Simulation summary

Calculations on a Re_Ga center in beta-Ga2O3 (charge +2, spin 1, on the Ga site with 6 O at a mean 2.00 Å, about C1 symmetry, nucleus: Ga with 6 O at 1.90 to 2.18 Å, 3.14 Å from the atom with the most spin) with HSE yield a nuclear quadrupole coupling constant (NQCC) of gallium-69 of 12.4 MHz, a nuclear quadrupole coupling asymmetry η of 0.71, a net unpaired spin inside the atomic Voronoi polyhedron of 0.011 electrons, an atomic s spin population ρs (PAW sphere) of 0.007 electrons, a PAW-sphere p spin population of the atom of 0.005 electrons and a d-orbital spin population in the atom's PAW sphere of 0.001 electrons.
With DD-PBE0 on HSE06 geometries, we obtain for the Ca_Ga-Mn_Ga complex in wurtzite GaN (space group P6_3mc, no. 186) (charge 0, spin 3/2, about Cs symmetry, nucleus: Ga with 4 N at 1.92 to 1.97 Å, 3.23 Å from the atom with the most spin, mean of 2 alike) (remark: the sign means little, as η is near 1) a nuclear quadrupole coupling constant (NQCC) of gallium-69 of 16.4 MHz.